DFT results

Q: What does PBEsol ΔSCF on r²SCAN+rVV10 geometries give for a surface Zn atom (bonded to 3 O, and to 3 F of the adsorbate; 1.5 Å below the adsorbate-free surface's top heavy atom) beside reacted MoF6 (turned into F6MoO (with O from the slab, on Zn)) on wurtzite ZnO(10-10) hydroxylated to 3.0 terminal and 3.0 bridging OH plus 3.0 adsorbed H<sub>2</sub>O per nm² (surface concentration Γ = 0.75 nm⁻²) (remark: its lab check passed, but had no case like this; other products may be lower)?
A: The E<sub>B</sub>(Zn 2p3/2) − E<sub>B</sub>(substrate Zn 2p3/2) is 0.18 eV.